Simulation summary

1. Na5NpO6 (C2/m), 237Np Mössbauer spectrum: DFT-r2SCAN isomer shift (IS) at the Np site relative to NpAl$_2$ -82 mm/s, quadrupolar coupling constant at the Np nucleus 25.53 mm/s, electric field gradient V$_{zz}$ at Np 13.1 ×10²¹ V/m², EFG asymmetry parameter η at the Np site 0.53
2. 1T-SSeV (P3m1): r²SCAN+rVV10 magnetic moment at the V site 1.12 Bohr magnetons, magnetic moment at the Se site -0.15 Bohr magnetons, magnetic moment at the S site -0.08 Bohr magnetons
3. Bi$_2$CaO$_6$Sn (R3): GW (G₀W₀@r²SCAN) calculated min. direct gap 4.65 eV, quasiparticle renormalization factor Z at the VBM 0.76, Z$_{CBM}$ 0.81, calculated fundamental gap including spin–orbit effects 4.05 eV, calculated SOC-corrected minimum direct gap 4.12 eV
4. Al$_7$AuSr$_2$ (P$\bar{4}$m2): DFT-r2SCAN mean net atomic charge of Sr from Bader analysis 1.33 e, mean net atomic charge of Au from Bader analysis -2.14 e, mean net atomic charge of Al from Bader analysis -0.07 e
5. AlSbSe$_4$ (C2/m): r²SCAN+rVV10 reflectance at 450 nm 30 %, reflectance at 550 nm 28 %, reflectance at 633 nm 27 %, reflectance at 650 nm 26 %
6. Sc$_2$SeY (Cmcm): DFT-r2SCAN g(E$_F$) 0.64 per eV per atom
7. Ga$_4$La$_5$ (C2/m): DFT-r2SCAN NN Ga–Ga separation 2.61 Å, nearest-neighbour La–Ga distance 3.16 Å
8. MgZr6Zn5 (Immm): DFT-r2SCAN occupation n_4d per Zr atom 3.5, occupied Zr 4d band center relative to the Fermi level -1.61 eV, occupation n_3d per Zn atom 9.9, occupied Zn 3d band center relative to the Fermi level -7.21 eV